First-principles data

1. Sc2InN3 [Immm, no. 71], neutral Sc-on-In antisite (Sc(In)), supercell size: 30 atoms, reference: pure elements: AM05 (remark: doubtful: it includes the strain energy of another functional's geometry) formation energy -4.73 eV
2. MgZnW2O8 [P2, no. 3], neutral vacant W site (Vac(W)) (site 1 of 2), supercell of 24 atoms: DFT-PBE average outward displacement of the defect's nearest neighbors 0.207 Å, max. displacement of host atoms 0.312 Å
3. SiC3 [R3m], (11-20) surface, 4.2 Å film: DFT-r2SCAN theoretical minimum vertical band gap 0.696 eV
4. GaCCl [P-3m1]: rev-vdW-DF2 volume per atom 15.5 A^3/atom
5. ordered W0.5Mo0.5Te2 [P-6m2, no. 187]: HSE06@PBE theoretical largest energy gap near the Fermi level 1.150 eV, theoretical E_gap (HOMO-LUMO) 1.150 eV
6. ScGa2AlN4 [P-42m, no. 111], Y on the Sc site (Y(Sc)), 1/4 substitution: GLLB-SC theoretical largest energy gap near the Fermi level 3.791 eV, theoretical E_gap (HOMO-LUMO) 3.791 eV
7. SrCaAsBr [P4/mmm]: PET-OMAD-S+D3(BJ) (machine-learned potential) volume per atom 27.0 A^3/atom
8. α-cristobalite silica [P4_12_12, no. 92], (001) surface, t_film = 7.0 Å: DFT-PBEsol surface energy σ 2.04 J m⁻²; vs experimental value: SiO2 (phase not stated): mean surface energy 0.307 J/m² (silica)